First-principles data

## MnPo [F-43m], temperature: 300
Boltzmann equation in r2SCAN+rVV10 results
remark: without scattering by spins
direction-averaged lattice thermal conductivity κ_L at 300 K from dispersion-corrected r2SCAN: 4.29 W/(m·K)
worst-direction phonon thermal conductivity k_ph at 300 K (Boltzmann transport, r2SCAN): 4.29 W/(m·K)
highest-to-lowest directional ratio of lattice thermal conductivity κ_l at 300 K obtained by solving the BTE with r2SCAN force constants: 1.00

## MgZnTe2 [P-4m2], temperature: 300
Boltzmann equation in r2SCAN+rVV10 results
direction-averaged lattice thermal conductivity κ_L at 300 K from dispersion-corrected r2SCAN: 11.7 W/(m·K)
worst-direction phonon thermal conductivity k_ph at 300 K (Boltzmann transport, r2SCAN): 10.54 W/(m·K)
highest-to-lowest directional ratio of lattice thermal conductivity κ_l at 300 K obtained by solving the BTE with r2SCAN force constants: 1.17
mean relative phonon linewidth at 300 K (BTE, r2SCAN): 0.90 %
wave-like tunneling fraction of the lattice thermal conductivity at 300 K from the Boltzmann transport equation with r2SCAN: 0.00 %

## CaSnN2 [R-3m], temperature: 300
Boltzmann equation in r2SCAN+rVV10 results
direction-averaged lattice thermal conductivity κ_L at 300 K from dispersion-corrected r2SCAN: 17.8 W/(m·K)
worst-direction phonon thermal conductivity k_ph at 300 K (Boltzmann transport, r2SCAN): 13.38 W/(m·K)
highest-to-lowest directional ratio of lattice thermal conductivity κ_l at 300 K obtained by solving the BTE with r2SCAN force constants: 1.49
mean relative phonon linewidth at 300 K (BTE, r2SCAN): 1.60 %
wave-like tunneling fraction of the lattice thermal conductivity at 300 K from the Boltzmann transport equation with r2SCAN: 1.04 %

## RaGe2Te3Se2 [Fd-3m], temperature: 300
Boltzmann equation in r2SCAN+rVV10 results
direction-averaged lattice thermal conductivity κ_L at 300 K from dispersion-corrected r2SCAN: 0.34 W/(m·K)
worst-direction phonon thermal conductivity k_ph at 300 K (Boltzmann transport, r2SCAN): 0.34 W/(m·K)
highest-to-lowest directional ratio of lattice thermal conductivity κ_l at 300 K obtained by solving the BTE with r2SCAN force constants: 1.00
mean relative phonon linewidth at 300 K (BTE, r2SCAN): 4.81 %
wave-like tunneling fraction of the lattice thermal conductivity at 300 K from the Boltzmann transport equation with r2SCAN: 29.03 %

## Be5Te4S [I-4], temperature: 300
Boltzmann equation in r2SCAN+rVV10 results
direction-averaged lattice thermal conductivity κ_L at 300 K from dispersion-corrected r2SCAN: 30.9 W/(m·K)
worst-direction phonon thermal conductivity k_ph at 300 K (Boltzmann transport, r2SCAN): 30.61 W/(m·K)
highest-to-lowest directional ratio of lattice thermal conductivity κ_l at 300 K obtained by solving the BTE with r2SCAN force constants: 1.01
mean relative phonon linewidth at 300 K (BTE, r2SCAN): 0.33 %
wave-like tunneling fraction of the lattice thermal conductivity at 300 K from the Boltzmann transport equation with r2SCAN: 0.27 %

## Mg2PbBi2 [P-3m1], temperature: 300
Boltzmann equation in r2SCAN+rVV10 results
direction-averaged lattice thermal conductivity κ_L at 300 K from dispersion-corrected r2SCAN: 0.80 W/(m·K)
worst-direction phonon thermal conductivity k_ph at 300 K (Boltzmann transport, r2SCAN): 0.80 W/(m·K)
highest-to-lowest directional ratio of lattice thermal conductivity κ_l at 300 K obtained by solving the BTE with r2SCAN force constants: 1.01
mean relative phonon linewidth at 300 K (BTE, r2SCAN): 3.00 %
wave-like tunneling fraction of the lattice thermal conductivity at 300 K from the Boltzmann transport equation with r2SCAN: 9.00 %

## GeSiB5 [C2], temperature: 300
Boltzmann equation in r2SCAN+rVV10 results
direction-averaged lattice thermal conductivity κ_L at 300 K from dispersion-corrected r2SCAN: 70.2 W/(m·K)
worst-direction phonon thermal conductivity k_ph at 300 K (Boltzmann transport, r2SCAN): 62.15 W/(m·K)
highest-to-lowest directional ratio of lattice thermal conductivity κ_l at 300 K obtained by solving the BTE with r2SCAN force constants: 1.23
mean relative phonon linewidth at 300 K (BTE, r2SCAN): 0.39 %
wave-like tunneling fraction of the lattice thermal conductivity at 300 K from the Boltzmann transport equation with r2SCAN: 0.20 %

## CsSbTe4 [P-1], temperature: 300
Boltzmann equation in r2SCAN+rVV10 results
direction-averaged lattice thermal conductivity κ_L at 300 K from dispersion-corrected r2SCAN: 0.34 W/(m·K)
worst-direction phonon thermal conductivity k_ph at 300 K (Boltzmann transport, r2SCAN): 0.21 W/(m·K)
highest-to-lowest directional ratio of lattice thermal conductivity κ_l at 300 K obtained by solving the BTE with r2SCAN force constants: 2.49
mean relative phonon linewidth at 300 K (BTE, r2SCAN): 6.46 %
wave-like tunneling fraction of the lattice thermal conductivity at 300 K from the Boltzmann transport equation with r2SCAN: 30.30 %